Computed values

Task: estimate the r2SCAN meta-GGA result for CsTaB2O6 in Pmn21 (remark: without LO-TO splitting).
Answer: highest Γ-point phonon frequency 1531 cm⁻¹